First-principles data

- Ru2SiB2 (Cmmm, #65): r2SCAN theoretical band gap 0.00 eV
- CaCu9Ga2 (I41/amd, #141): r2SCAN energy of formation -0.12 eV per atom
- Ba8Au5 (C2/m), (31-2) surface: r2SCAN work function 2.40 eV
- Zr6C5 (C2/m, #12): r2SCAN volume 14.3 Å³ per atom
- Zr7Ta8VC16 (P-1, #2): r2SCAN energy of formation -0.84 eV per atom
- Nd2NCl3(100) (Pbcn, #60): the study of adsorption in HSE06 (starting from r2SCAN+rVV10's structures) adsorption energy of H by HSE06 2.05 eV
- Li3Al2 (R-3m), (01-12) surface: r2SCAN work function 3.08 eV
- ZnIn2GeN4(210) (Pmn21, #31): r2SCAN+rVV10 surface energy 1.74 J/m²